Calculated properties

Q: What does r²SCAN+rVV10//rev-vdW-DF2 give for CCH$_2$CHC adsorbed on the Rh (211) facet (remark: the same calculation in rev-vdW-DF2 missed its lab check; the slab's lower magnetic state isn't used)?
A: The E$_f$ (vs. CH$_4$(g), H$_2$(g)) is 3.74 eV.